formula  system  functional  remark  result
ZnMe2 adsorbed on bare amorphous InGaZnO4  coverage 0.86 per nm², intact  r2SCAN+rVV10  one small patch, and a learned potential made the glass; at best metastable, as a reacted form is lower in r2SCAN+rVV10  shortest bond from adsorbed Zn to substrate Zn 2.66 Å; closest bonding distance of adsorbate C to surface Zn 2.13 Å; closest bonding distance of adsorbate Zn to surface O 2.08 Å; largest change in d(Zn–C) from the free to the adsorbed molecule 0.181 Å
ZnEt2 adsorbed on bare wurtzite ZnO(10-10)  coverage 0.54 per nm², intact  r2SCAN+rVV10  at best metastable, as a reacted form is lower in r2SCAN+rVV10  shortest bond from adsorbed Zn to substrate Zn 2.54 Å; closest bonding distance of adsorbate C to surface Zn 2.12 Å; closest bonding distance of adsorbate Zn to surface O 1.96 Å; largest change in d(Zn–C) from the free to the adsorbed molecule 0.271 Å; largest change in d(C–H) from the free to the adsorbed molecule 0.011 Å